DFT results

r²SCAN gives N trapped at a vacancy of Ir in IrO2 (P42/mnm) (N next to 1 O, host O displaced off the lattice sites) a shortest N-O distance of 1.20 Å, a distance of N from the nearest ideal O site (a vacated one) of 0.07 Å and a distance of N from the nearest vacated Ir site of 2.0 Å.